TiMo₃STe₇ in Pm, neutral Te-site vacancy (site 7 of 7), 24-atom supercell, referenced to the pure elements
functional: HSE06
remark: doubtful: it includes the strain energy of another functional's geometry
defect formation enthalpy ΔHf: 3.08 eV

Hf₂Si in I4/mcm, Cr incorporated on the Hf sublattice, 1/16 substitution
functional: r2SCAN
lattice parameter a: 6.477 Å
c: 5.159 Å
⟨d⟩ from the doped site to its 15 NNs: 3.104 Å
change in average atomic volume: -2.325 %

(110) AgAt surface in F-43m, film thickness 9.4 Å
functional: optB86b-vdW
electron affinity: 4.24 eV

(100) Y₂Ni₂Cu₃ surface in C2/m, film thickness 13.2 Å
functional: rev-vdW-DF2
electronic density of states near the Fermi level (within about 0.2 eV): 0.555 states/eV per atom

(100) InGa₄AsSb₄ surface in Imm2, film thickness 6.5 Å
functional: PBEsol
electron affinity: 4.66 eV

Ga₈Se₅S₃ in P3m1, Ge incorporated on the Ga sublattice (site 2 of 8), 1/24 substitution
functional: MACE-MPA-0 (machine-learned potential)
remark: doubtful: it includes the strain energy of another functional's geometry
substitution energy E_sub: 1.26 eV

Ir₂RhPt₁₂ in I4/m
functional: PET-OMat-S (machine-learned potential)
bulk modulus B: 245 GPa

Nb₂Ru₇Al₅ in P2/m, neutral Ru-site vacancy (site 1 of 4), cell size N_atoms = 28
functional: r2SCAN
remark: doubtful: the average over energy may be far from the value at the Fermi level itself, and can even change the other way
electronic density of states near the Fermi level (within about 0.4 eV): 0.405 states/eV per atom